Calculated properties

cubic zirconium mononitride, ε_[001] = +2.4%, uniaxial by revTPSS → density of states within about 0.2 eV of the Fermi level 0.338 states/eV per atom, mean Fermi velocity 9.934 10⁵ m/s, energy relative to the unstrained cell 10.32 meV/atom, uniaxial stress, positive in tension 11.16 GPa
trigonal NbTi$_2$C$_2$N in P3m1, No. 156 by HSE → density of states within about 0.2 eV of the Fermi level 0.254 states/eV per atom
cubic Hf$_2$RuPd in Fm$\bar{3}$m, No. 225 by GGA-PBEsol → density of states within about 0.2 eV of the Fermi level 0.746 states/eV per atom, mean Fermi velocity 4.572 10⁵ m/s, shear modulus (Hill average) 39.34 GPa, Young's modulus (Hill average) 110.4 GPa, elastic constant C11 212.4 GPa, elastic constant C12 177.9 GPa
cubic MgAuIn in F$\bar{4}$3m, No. 216 by SOGGA → density of states within about 0.2 eV of the Fermi level 0.384 states/eV per atom, mean Fermi velocity 10.96 10⁵ m/s, shear modulus (Hill average) 22.16 GPa, Young's modulus (Hill average) 60.57 GPa, elastic constant C11 104.1 GPa, elastic constant C12 61.60 GPa
tetragonal ScHf$_2$Rh$_3$ in P4/mmm, No. 123 by LDA → density of states within about 0.2 eV of the Fermi level 0.727 states/eV per atom
Sc2MoAl2Ga in C2/m, +3.6% shear strain between [010] and [100] by LDA → density of states within about 0.2 eV of the Fermi level 0.757 states/eV per atom, energy relative to the unstrained cell 5.993 meV/atom, shear stress 3.170 GPa
SrRuNiSi2 in I-4m2 by r²SCAN → density of states within about 0.2 eV of the Fermi level 0.340 states/eV per atom, Drude plasma energy (mean over directions) 3.948 eV, Drude plasma energy (in the basal plane) 3.653 eV, Drude plasma energy (along c) 4.479 eV, resistivity times mean free path, ρλ (mean over directions) 18.78 10⁻¹⁶ Ω m², resistivity times mean free path, ρλ (in the basal plane) 20.09 10⁻¹⁶ Ω m²
hexagonal SrZn$_2$ in P6/mmm, No. 191 by LDA → density of states within about 0.2 eV of the Fermi level 0.712 states/eV per atom, mean Fermi velocity 5.699 10⁵ m/s
trigonal Mg$_2$Y$_2$LuIn in P$\bar{3}$m1, No. 164, +1.5% equibiaxial strain in (0001) by r²SCAN → density of states within about 0.2 eV of the Fermi level 0.730 states/eV per atom, energy relative to the unstrained cell 5.148 meV/atom, mean in-plane stress, positive in tension 1.999 GPa
Sn2Si2Ge in R3m, -2.4% uniaxial strain along [0001] by GGA-PBEsol → density of states within about 0.2 eV of the Fermi level 0.058 states/eV per atom, energy relative to the unstrained cell 5.657 meV/atom, uniaxial stress, positive in tension -2.886 GPa
Ta3Zr5 in P4/mmm, on the lattice of Ta3Nb5 by HSE (remark: doubtful: the k-mesh, or the interpolation on it, may be too coarse) → density of states within about 0.2 eV of the Fermi level 1.240 states/eV per atom
rhombohedral Lu$_2$AsTe in R$\bar{3}$m, No. 166 by r²SCAN → density of states within about 0.2 eV of the Fermi level 0.342 states/eV per atom, mean Fermi velocity 6.575 10⁵ m/s
CV2 in P-3m1, -1.2% uniaxial strain along [11-20] by GGA-PBEsol → density of states within about 0.2 eV of the Fermi level 0.519 states/eV per atom, energy relative to the unstrained cell 1.767 meV/atom, uniaxial stress, positive in tension -4.471 GPa
Y2Sc6O in Fm-3m by WC → density of states within about 0.2 eV of the Fermi level 1.457 states/eV per atom
MgHgS2 in I41/amd, on the lattice of MgCdS2 by r²SCAN → density of states within about 0.2 eV of the Fermi level 0.131 states/eV per atom
orthorhombic Sn$_3$Si$_2$ in Imm2, No. 44 by GGA-PBEsol → density of states within about 0.2 eV of the Fermi level 0.077 states/eV per atom, shear modulus (Hill average) 31.26 GPa, Young's modulus (Hill average) 79.02 GPa, Poisson's ratio (Hill average) 0.264, Vickers hardness (empirical estimate) 4.720 GPa, longitudinal speed of sound in a polycrystal 4.489 km/s
rhombohedral PdIn$_2$ in R$\bar{3}$m, No. 166 by r²SCAN → density of states within about 0.2 eV of the Fermi level 0.369 states/eV per atom, mean Fermi velocity 9.358 10⁵ m/s
trigonal MgLaNi$_2$As$_2$ in P$\bar{3}$m1, No. 164 by LDA (VWN) → density of states within about 0.2 eV of the Fermi level 0.520 states/eV per atom
cubic Mo$_6$PtCu in Pm$\bar{3}$, No. 200 by BEEF-vdW → density of states within about 0.2 eV of the Fermi level 0.912 states/eV per atom
trigonal barium disilicide in P$\bar{3}$m1, No. 164, +1.5% equibiaxial strain in (0001) by r2SCAN+D3(BJ) → density of states within about 0.2 eV of the Fermi level 0.334 states/eV per atom, mean Fermi velocity 5.804 10⁵ m/s, energy relative to the unstrained cell 4.864 meV/atom, mean in-plane stress, positive in tension 1.881 GPa
Ga2Al2PSb3 in R3m by MS-B86bl → density of states within about 0.2 eV of the Fermi level 0.036 states/eV per atom
tetragonal LuCoPO in P4/nmm, No. 129, +1.5% equibiaxial strain in (001) by r²SCAN → density of states within about 0.2 eV of the Fermi level 0.211 states/eV per atom, spin polarisation near the Fermi level 30.43 %, largest spin moment on one atom 0.584 μB, energy relative to the unstrained cell 4.995 meV/atom, mean in-plane stress, positive in tension 3.823 GPa
orthorhombic V$_2$Al in Cmcm, No. 63, +2% equibiaxial strain in (010) by HSE → density of states within about 0.2 eV of the Fermi level 0.557 states/eV per atom, energy relative to the unstrained cell 6.894 meV/atom, mean in-plane stress, positive in tension 4.151 GPa
TiNi5Al4 in P4/mmm, on the lattice of ScNi5Al4 by HSE → density of states within about 0.2 eV of the Fermi level 0.397 states/eV per atom